Q: What does r2SCAN+rVV10 give for Mo3TaSSe7 in P3m1, trigonal?
A: The density of states within about 0.4 eV of the Fermi energy is 0.202 states/eV per atom.